Q: What does HSE06 on r²SCAN geometries give for InGaZnO4 (R3m) containing 3.1×10²¹ cm⁻³ of Ti_Zn defects (25% of Zn sites) (Ga/Zn layer-ordered crystal, periodic neutral dopants on C_s sites, pristine r2SCAN cell, no SOC) (remark: not checked against measurements; another form is close in energy, and other methods may prefer it; the valence band edge is ill-defined)?
A: The centroid of the lowest majority-spin Ti d-derived conduction-band level above the VBM is 2.84 eV, the lower edge of the lowest majority-spin Ti d band in the conduction band relative to the VBM is 2.80 eV, the maximum energy of the lowest majority-spin Ti d-like conduction-band resonance above E_VBM is 2.89 eV, the occupation of the lowest conduction-band Ti d level in the majority spin channel is 100 % and the Ti weight of the lowest majority-spin Ti d level in the conduction band is 85 %.